*CCCHCHCC → *CCCHCCC + *H over Mo(321) by harmonic transition-state theory on rev-vdW-DF2 (remark: this method missed its lab check on barriers) => lg(k_fwd/s⁻¹) at 200 °C 3.7, lg(k_fwd/s⁻¹) at 300 °C 5.3, lg(k_fwd/s⁻¹) at 400 °C 6.5, log10 of the backward rate constant in site⁻¹ s⁻¹ at 300 °C and unit coverages 5.0
the reaction CFC(O)O* → CC(O)O* + F* on Ru(0001) by harmonic transition-state theory on rev-vdW-DF2 (remark: this method missed its lab check on barriers) => lg(k_fwd/s⁻¹) at 200 °C 9.9, lg(k_fwd/s⁻¹) at 300 °C 10.5, lg(k_fwd/s⁻¹) at 400 °C 10.9, log10 of the backward rate constant in site⁻¹ s⁻¹ at 300 °C and unit coverages 1.4